1. Al2GaP3 (R3): hybrid DFT (HSE06) calculated smallest valence-to-conduction band gap at the same k-point 2.687 eV
2. LaYPS (R3m, #160): rMS-RPBEl E$_{form}$ -1.92 eV atom⁻¹
3. TiMoRu$_2$ (Cmcm, #63): PET-OMat-S (machine-learned potential) E$_{form}$ -0.28 eV atom⁻¹
4. FeCo2AlC (P4/mmm): DFT (LDA) (remark: doubtful: it includes the strain energy of another functional's geometry) E$_{form}$ -0.28 eV atom⁻¹
5. Al$_3$Se$_2$S$_2$ (C2/m, #12): HSEsol electronic density of states near the Fermi level (within about 0.4 eV) 0.177 states/eV per atom
6. In$_3$GaAlN$_5$ (R3m, #160), +1.5% biaxial strain in the (10-10) plane: evGW0@r2SCAN calculated smallest valence-to-conduction band gap at the same k-point 0.768 eV
7. Cu3Rb2KAs2 (R-3m, rhombohedral): PET-MAD-S 1.6 (machine-learned potential) compression modulus 22 GPa
8. ScCd$_2$ (P6/mmm, #191): PET-MAD-S 1.6 (machine-learned potential) lowest Γ-point phonon frequency excluding acoustic modes (imaginary reported as negative) 61.48 cm-1